First-principles data

Task: estimate the HSE06 on r2SCAN geometries result for an O atom (bonded to 2 In and 2 Zn at 1.91 to 2.17 Å) in amorphous In-Zn-O with In:Zn = 2:1 (defect-free, quenched sample 1) (remark: such values missed their lab check; a learned potential made the glass).
Answer: NQCC C_Q for ¹⁷O -1.51 MHz

Task: estimate the HSE06 on r2SCAN geometries result for an O atom (bonded to 1 In, 2 Ga and 1 Zn; 2.89 Å from the defect) at an O vacancy (charge 0; the missing O was bonded to 1 Ga and 2 Zn; nearest metals Ga at 1.6 Å, Zn at 1.7 Å, Zn at 1.8 Å, In at 3.0 Å and Ga at 3.4 Å) in amorphous In-Ga-Zn oxide (In:Ga:Zn = 5:1:3) (remark: such values missed their lab check; a learned potential made the glass).
Answer: NQCC C_Q for ¹⁷O 3.33 MHz

Task: estimate the LAK on r2SCAN geometries result for an O atom (bonded to 2 In and 2 Zn; 3.19 Å from the defect) at an O vacancy (charge 0; the missing O was bonded to 2 In and 3 Zn; nearest metals Zn at 1.7 Å, In at 2.0 Å, Zn at 2.2 Å, Zn at 2.6 Å and In at 2.6 Å) in amorphous In-Zn-O with In:Zn = 1:1 (remark: such values missed their lab check; a learned potential made the glass).
Answer: NQCC C_Q for ¹⁷O -2.15 MHz

Task: estimate the HSE06 on r2SCAN geometries result for an O atom (bonded to 1 Ga and 2 Zn at 1.80 to 1.93 Å) in a-InGaZnO₄ cooled at a rate of 270 × 10¹² K/s (defect-free, quenched sample 7) (remark: such values missed their lab check; a learned potential made the glass).
Answer: NQCC C_Q for ¹⁷O 5.75 MHz

Q: What does HSE06 on r2SCAN geometries give for an O atom (neighbours In at 2.10 Å (which has 6 O), In at 2.14 Å (6 O), In at 2.18 Å (6 O); 3.24 Å from the defect) at interstitial H (charge -1; as H on metal; nearest metals In at 1.8 Å, Zn at 1.8 Å, In at 2.8 Å, Zn at 2.8 Å and Zn at 3.0 Å) in amorphous mixed oxide of indium, gallium and zinc in the atomic proportions 3:1:2 (remark: such values missed their lab check; a learned potential made the glass; usually not the lowest form at this charge; includes a lasting rearrangement of the glass)?
A: The NQCC C_Q for ¹⁷O is 3.35 MHz and the EFG asymmetry parameter η is 0.79.

Q: What does LAK on r2SCAN geometries give for an O atom (bonded to 3 In and 1 Ga at 2.09 to 2.24 Å) in amorphous In-Ga-O with In:Ga = 3:1 (defect-free, quenched sample 3) (remark: such values missed their lab check; a learned potential made the glass; the sign means little, as η is near 1)?
A: The NQCC C_Q for ¹⁷O is -1.70 MHz.

Task: estimate the HSE06 on r2SCAN geometries result for an O atom (bonded to 1 In and 2 Ga; 3.14 Å from the defect) at interstitial H (charge -1; as H on metal; nearest metals In at 1.7 Å, In at 3.1 Å, In at 3.2 Å, Ga at 3.4 Å and Ga at 3.5 Å) in amorphous mixed oxide of indium, gallium and zinc in the atomic proportions 2:2:1 (remark: such values missed their lab check; a learned potential made the glass; usually not the lowest form at this charge; includes a lasting rearrangement of the glass).
Answer: NQCC C_Q for ¹⁷O 5.97 MHz

Q: What does LAK on r2SCAN geometries give for an O atom (bonded to 1 Ga and 3 Zn at 1.84 to 2.12 Å) in amorphous Ga-Zn-O with Ga:Zn = 1:1 (defect-free, quenched sample 2) (remark: such values missed their lab check; a learned potential made the glass)?
A: The NQCC C_Q for ¹⁷O is -3.66 MHz.

Q: What does r²SCAN give for an O atom (bonded to 2 Ga; to 3 Ga without the defect; 3.30 Å from the defect) at interstitial H (charge -1; as a hydroxyl; nearest metals Ga at 2.2 Å, Ga at 2.7 Å, Ga at 3.0 Å, Ga at 3.2 Å and Ga at 3.3 Å) in Ga₂O₃ (amorphous) (remark: such values missed their lab check; a learned potential made the glass; metals trap two of the electrons, and in HSE06 such forms are almost never as stable as charge +1; includes a lasting rearrangement of the glass)?
A: The NQCC C_Q for ¹⁷O is 6.43 MHz and the EFG asymmetry parameter η is 0.60.

Q: What does r²SCAN give for an O atom (bonded to 1 In and 3 Zn; 3.95 Å from the defect) at interstitial H (charge -1; as a hydroxyl; nearest metals Zn at 2.4 Å, Zn at 2.5 Å, Zn at 2.5 Å, Ga at 2.7 Å and In at 2.8 Å) in amorphous In-Ga-Zn oxide (In:Ga:Zn = 5:1:6) (remark: such values missed their lab check; a learned potential made the glass; it may ionize in a larger cell; metals trap two of the electrons, and in HSE06 such forms are almost never as stable as charge +1; includes a lasting rearrangement of the glass; the sign means little, as η is near 1)?
A: The NQCC C_Q for ¹⁷O is -3.03 MHz and the EFG asymmetry parameter η is 0.93.

Task: estimate the HSE06 on r2SCAN geometries result for an O atom (of a hydroxyl; neighbours Zn at 2.11 Å (which has 4 O), In at 2.28 Å (5 O), In at 2.48 Å (5 O); H at 0.982 Å; 0.98 Å from the defect) at interstitial H (charge +1; as a hydroxyl; nearest metals In at 2.5 Å, Zn at 2.7 Å, In at 2.8 Å, Ga at 2.9 Å and In at 3.1 Å) in amorphous In-Ga-Zn oxide (In:Ga:Zn = 2:1:2) (remark: such values missed their lab check; a learned potential made the glass).
Answer: NQCC C_Q for ¹⁷O -4.82 MHz and EFG asymmetry parameter η 0.56

Task: estimate the HSE06 on r2SCAN geometries result for an O atom (bonded to 2 In, 1 Ga and 1 Zn at 1.84 to 2.35 Å) in amorphous In-Ga-Zn oxide (In:Ga:Zn = 1:1:2) (defect-free, quenched sample 3) (remark: such values missed their lab check; a learned potential made the glass).
Answer: NQCC C_Q for ¹⁷O -2.95 MHz

Task: estimate the r²SCAN result for an O atom (bonded to 1 In and 2 Ga at 1.83 to 2.09 Å) in amorphous In-Ga-O with In:Ga = 1:2 (defect-free, quenched sample 1) (remark: such values missed their lab check; a learned potential made the glass).
Answer: NQCC C_Q for ¹⁷O 5.49 MHz and EFG asymmetry parameter η 0.10

Task: estimate the LAK on r2SCAN geometries result for an O atom (bonded to 1 Ga and 3 Zn; 3.61 Å from the defect) at interstitial H (charge +1; as a hydroxyl; nearest metals In at 2.5 Å, Zn at 2.5 Å, Zn at 2.5 Å, Zn at 2.7 Å and In at 2.8 Å) in amorphous mixed oxide of indium, gallium and zinc in the atomic proportions 1:1:4 (remark: such values missed their lab check; a learned potential made the glass; includes a lasting rearrangement of the glass).
Answer: NQCC C_Q for ¹⁷O -4.24 MHz

Q: What does r²SCAN give for an O atom (bonded to 3 In; 2.92 Å from the defect) at an O vacancy holding one H (charge -1; as H on metal; the missing O was bonded to 3 In; nearest metals In at 1.8 Å, In at 1.9 Å, In at 2.2 Å, In at 3.5 Å and In at 3.5 Å) in In₂O₃ (amorphous) (remark: such values missed their lab check; a learned potential made the glass; it may ionize in a larger cell; metals trap two of the electrons, and in HSE06 such forms are almost never as stable as charge +1)?
A: The NQCC C_Q for ¹⁷O is 5.26 MHz and the EFG asymmetry parameter η is 0.53.

Task: estimate the r²SCAN result for an O atom (bonded to 4 In; 2.34 Å from the defect) at an O vacancy holding one H (charge -1; as H on metal; the missing O was bonded to 2 In and 1 Zn; nearest metals In at 1.7 Å, In at 2.1 Å, Zn at 2.1 Å, In at 3.4 Å and In at 3.5 Å) in amorphous mixed oxide of indium, gallium and zinc in the atomic proportions 4:2:3 (remark: such values missed their lab check; a learned potential made the glass; metals trap two of the electrons, and in HSE06 such forms are almost never as stable as charge +1).
Answer: NQCC C_Q for ¹⁷O -1.64 MHz and EFG asymmetry parameter η 0.81

Q: What does HSE06 on r2SCAN geometries give for an O atom (bonded to 1 In, 2 Ga and 1 Zn; 3.69 Å from the defect) at interstitial H (charge +1; as a hydroxyl; nearest metals Ga at 2.6 Å, In at 2.6 Å, In at 2.6 Å, In at 3.0 Å and Zn at 3.2 Å) in amorphous mixed oxide of indium, gallium and zinc in the atomic proportions 3:1:1 (remark: such values missed their lab check; a learned potential made the glass)?
A: The NQCC C_Q for ¹⁷O is -2.83 MHz.

Task: estimate the r2SCAN with semicore states result for an O atom (bonded to 3 Ga at 1.85 to 1.90 Å) (the lower in coupling of 2 such) in amorphous mixed oxide of indium, gallium and zinc in the atomic proportions 1:2:1 (defect-free, quenched sample 4) (remark: such values missed their lab check; a learned potential made the glass).
Answer: NQCC C_Q for ¹⁷O 5.24 MHz

Task: estimate the LAK on r2SCAN geometries result for an O atom (bonded to 2 In and 1 Ga at 1.85 to 2.23 Å) in amorphous mixed oxide of indium, gallium and zinc in the atomic proportions 10:1:1 (defect-free, quenched sample 3) (remark: such values missed their lab check; a learned potential made the glass).
Answer: NQCC C_Q for ¹⁷O 3.40 MHz

Task: estimate the LAK on r2SCAN geometries result for an O atom (bonded to 1 In and 2 Ga; 3.46 Å from the defect) at an O vacancy holding one H (charge +1; as H on metal; the missing O was bonded to 4 In; nearest metals In at 2.2 Å, In at 2.3 Å, In at 2.4 Å, In at 2.5 Å and In at 3.7 Å) in amorphous In-Ga oxide (In:Ga = 1:1) (remark: such values missed their lab check; a learned potential made the glass).
Answer: NQCC C_Q for ¹⁷O 4.52 MHz

Task: estimate the r²SCAN result for an O atom (bonded to 2 In and 2 Zn; 3.39 Å from the defect) at an O vacancy holding one H (charge -1; as H on metal; the missing O was bonded to 2 In, 1 Ga and 1 Zn; nearest metals Ga at 2.1 Å, In at 2.1 Å, Zn at 2.4 Å, In at 2.5 Å and In at 3.6 Å) in amorphous mixed oxide of indium, gallium and zinc in the atomic proportions 3:2:1 (remark: such values missed their lab check; a learned potential made the glass; metals trap two of the electrons, and in HSE06 such forms are almost never as stable as charge +1; includes a lasting rearrangement of the glass; the sign means little, as η is near 1).
Answer: NQCC C_Q for ¹⁷O 1.45 MHz and EFG asymmetry parameter η 0.96

Q: What does r²SCAN give for an O atom (bonded to 3 In and 1 Ga at 1.88 to 2.39 Å) in amorphous In-Ga-Zn oxide (In:Ga:Zn = 2:1:1) (defect-free, quenched sample 5) (remark: such values missed their lab check; a learned potential made the glass; the sign means little, as η is near 1)?
A: The NQCC C_Q for ¹⁷O is -1.39 MHz and the EFG asymmetry parameter η is 0.96.